Formula & Symmetry & Functional & Energy of formation [eV/atom] \\
\hline
Al2TiCo & P4/mmm & GGA-PBE & -0.5 \\
YSc2N3 & Immm & LDA & -2.3 \\